Calculated properties

Ba2MgC6O6N6 (space group R-3) | DFT-r2SCAN | average Bader volume of Ba 23.9 Å3 | average Bader volume of Mg 4.9 Å3 | average Bader volume of C 4.0 Å3 | average Bader volume of O 14.1 Å3 | average Bader volume of N 13.0 Å3
La8Ge5P (space group I-4) | DFT-r2SCAN | average Bader volume of La 24.8 Å3 | average Bader volume of Ge 35.2 Å3 | average Bader volume of P 32.7 Å3